When Rh₉V₂Hf (P-3m1, #164) ((0001)-plane biaxial strain: -0.8%) is calculated with MACE-MPA-0 (machine-learned potential), the volume is 14.3 Å³/atom.
When CuRh₂Mg₃ (P4/mmm, #123) is calculated with DFT (PBEsol) (remark: without LO-TO splitting), the highest-frequency Γ mode without LO–TO splitting is 340 cm-1.
When BaLa2Co (R3m) is calculated with DFT (PBEsol), the volume is 34.6 Å³/atom.
We ran TASK on InGa3NP2As (Pmm2) (+1.5% biaxial strain in the (001) plane) and found that its theoretical Eg is 0.79 eV.